DFT results

Task: estimate the r²SCAN+rVV10 result for Pd$_{2}$O(SO$_{4}$) (space group P222).
Answer: magnetization M 0.0 μB/atom

Task: estimate the DFT-r2SCAN result for Y$_{3}$VAl$_{12}$C$_{12}$ (space group P$\bar{3}$m1).
Answer: magnetization M 0.0 μB/atom

Task: estimate the r²SCANh result for o-LiMnO$_{2}$.
Answer: magnetization M 0.0 μB/atom

Task: estimate the HSE06+D3 result for TiV$_{2}$S$_{7}$ (space group P$\bar{1}$).
Answer: magnetization M 0.2 μB/atom

Q: What does r²SCAN+rVV10 give for Li$_{2}$CoH$_{2}$ (space group I4/mmm)?
A: The magnetization M is 0.2 μB/atom.

Q: What does r²SCANh give for anti-bixbyite Mg$_{3}$As$_{2}$?
A: The magnetization M is 0.0 μB/atom.

Task: estimate the r²SCAN+rVV10 result for Ni2Cr2Se5 (space group P63/mmc).
Answer: magnetization M 0.0 μB/atom

Task: estimate the DFT-r2SCAN result for La$_{3}$MoO$_{6}$ (space group P1).
Answer: magnetization M 0.0 μB/atom

Q: What does r²SCAN+rVV10 give for Cu$_{2}$MnWTe$_{5}$ (space group P3) (remark: the magnetic order is undecided)?
A: The magnetization M is 0.4 μB/atom.

Q: What does r²SCAN+U+rVV10 give for Fe$_{3}$O$_{3}$(OH)$_{3}$·H$_{2}$O (space group P2$_{1}$2$_{1}$2$_{1}$)?
A: The magnetization M is 0.0 μB/atom.

Task: estimate the DFT-r2SCAN result for WRe$_{4}$OsC$_{3}$ (space group Cmc2$_{1}$).
Answer: magnetization M 0.0 μB/atom

Q: What does DFT-r2SCAN give for MnRhAl$_{2}$ (space group I4/mmm)?
A: The magnetization M is 0.0 μB/atom.